formula & theory & remark & thermodynamic threshold (T = 0 K) [eV] \\
\hline
gas-phase ion-pair formation e⁻ + InMe(NMe3) → InMe⁻ + NMe3⁺ + e⁻ & CCSD(T)//ωB97X-D3(BJ) & not checked against measurements & 8.17 \\